When Y3GaO (Pm-3m) is calculated with DFT (r2SCAN), the number of electrons in occupied 2p states per O atom is 4.8 and the EF-referenced center of mass of the occupied O 2p partial DOS is -6.83 eV.